First-principles data

At the TASK on r²SCAN geometries level, BAs (F-43m) with C on 6.25% of the As sites (2.3×10²¹ cm⁻³) (periodic array of neutral dopants, at the undoped r2SCAN lattice, no spin-orbit coupling) (remark: not checked against measurements) shows a Fermi level below the valence band edge (undoped host with as many holes in jellium) of 0.667 eV. According to DFT-r2SCAN, ZnSe (F-43m) with P on 1.56% of the Se sites (3.4×10²⁰ cm⁻³) (periodic array of neutral dopants, at the undoped r2SCAN lattice, no spin-orbit coupling) (remark: not checked against measurements) has a Fermi level below the valence band edge of 0.081 eV and a Fermi level below the conduction band edge of 1.877 eV. At the HSE06 on r²SCAN geometries level, BAs:Ge (F-43m, [Ge] = 1.1×10²¹ cm⁻³, 3.12% of the As sublattice) (periodic dopants in the neutral charge state, lattice vectors of the r2SCAN-relaxed undoped host, spin-orbit effects omitted) (remark: not checked against measurements) shows a Fermi level below the valence band edge (undoped host with as many holes in jellium) of 0.392 eV. According to LAK on r²SCAN geometries, F-43m GaSb containing 2.7×10²⁰ cm⁻³ of Be_Ga defects (1.56% of Ga sites) (ordered neutral dopants, r2SCAN+rVV10 lattice parameters of the pristine host, spin-orbit coupling neglected) (remark: not checked against measurements) has a Fermi level below the valence band edge of 0.162 eV and a Fermi level below the conduction band edge of 0.930 eV.